Simulation summary

r2SCAN+rVV10 run on hydroxyl-terminated monoclinic HfO2(-111) with 2.3 terminal and 2.3 bridged OH per nm², band of the bend of OH bonded to two Hf (the 2nd highest in wavenumber of 3 such; one mode per cell) at the reacting site after the step OH* + EtSH → SEt* + H2O, in-plane cell area of 1.3 nm² (remark: such values missed their lab check in r2SCAN+rVV10; the product may have lower forms) finished: ω_harm = 845 cm⁻¹, ν̃_harm with H replaced by ²H = 613 cm⁻¹
r²SCAN run on α-quartz SiO2 (space group P3221), C on Si's site next to Sn on Si's site, charge +1, C1 symmetry, local vibrational mode: the highest of 2 (remark: its lab check passed, but had no case like this) finished: harmonic vibrational wavenumber = 1534 cm⁻¹, vibrational frequency in the harmonic approximation with the defect's C labelled as ¹³C rather than ¹²C = 1493 cm⁻¹